Calculated properties

Calculations on a neutral Mn monovacancy (V_Mn) in La3MnSi5 (space group Fdd2) (Mn-rich) with r²SCAN yield a formation energy of 0.19 eV.